1. Cs3Ag3P2 in R-3m, neutral H interstitial, 32-atom cell, from the pure elements: r2SCAN+SOC (remark: doubtful: it includes the strain energy of another functional's geometry) formation enthalpy 1.21 eV
2. SrBiO2Br in P21/m, (010) surface, 10.6 Å film: HSEsol ionization energy 5.96 eV
3. C1 Nb1 Ru1 Zr1 in P-6m2, no. 187, (11-20) facet, slab thickness = 4.7 Å: HSE12s density of states within about 0.2 eV of the Fermi energy 0.560 states/eV per atom
4. Cs1 H5 K4 in C2/m, no. 12: WC hole effective mass mh* harmonically averaged over directions 1.498 mₑ
5. Ag1 In1 Pd1 Rh1 in F-43m, no. 216: r2SCAN density of states within about 0.4 eV of the Fermi energy 0.313 states/eV per atom
6. Al6 As3 In2 P5 in P3m1, no. 156, As_Al^0 (site 4 of 6), 64 atoms/cell: PBEsol theoretical HOMO-LUMO gap 0.124 eV
7. Ag6 Al5 in Cm, no. 8, V_Al^0 (next to 8 Ag and 4 Al), 33 atoms/cell: r2SCAN+D4 density of states within about 0.4 eV of the Fermi energy 0.296 states/eV per atom
8. Mg1 O1 Zr3 in Pm-3m, no. 221, N_O, 1 out of 8: HSE06 theoretical HOMO-LUMO gap 0.000 eV
9. La2PtGe3 in Pmm2, Ca substituting for La (next to 8 Ge and 4 Pt), 1 in 8: r2SCAN cell length a 4.308 angstrom, b-axis length 4.414 angstrom, lattice constant c 7.318 angstrom, ⟨dNN⟩ (dopant site, 12-fold coordination) 3.287 angstrom, relative change in mean atomic volume -0.476 %
10. YMnB4 in Pbam, Ni substituting for Mn, 1 in 8: PBEsol density of states within about 0.4 eV of the Fermi energy 0.350 states/eV per atom, spin polarization around the Fermi energy -5.04 %, cell spin magnetic moment 6.894 Bohr magnetons, largest local magnetic moment (spin contribution) 1.444 Bohr magnetons
11. InS (indium monosulfide) in Pnnm, no. 58, Si_S, 1 out of 16: r2SCAN+rVV10 ΔE_sub 3.35 eV
12. MnS2O6F2 in P-3: r2SCAN+rVV10 theoretical widest band gap in the vicinity of the Fermi level 4.193 eV, theoretical HOMO-LUMO gap 4.193 eV
13. S3 Se5 Sn2 V2, Vac_S^0 (site 1 of 3) in a sheet, 36 atoms per supercell, pure elements as reference: HSE06 (remark: doubtful: it includes the strain energy of another functional's geometry) formation enthalpy -2.69 eV
14. Bi1 Sb11 Te12 in Pm, no. 6, near configuration: HSE06+D3(BJ) (remark: doubtful: the k-points may have missed a band edge, or a crossing of bands) theoretical HOMO-LUMO gap 0.056 eV
15. CaAg2SiSe4 in I222, (100) surface, 10.6 Å film: r2SCAN+D3(BJ) ionization energy 5.39 eV
16. InGa4Sb5 in Imm2, (100) surface, 6.6 Å film: r2SCAN theoretical band gap 0.32 eV